| crystal | space group | method | result |
|---|---|---|---|
| Cu2TiTe3 | C2/m | rev-vdW-DF2 | heat of formation -0.40 eV/atom |
| paraelectric lithium tantalate | - | B3LYP | net spin moment 0.00 μB per atom |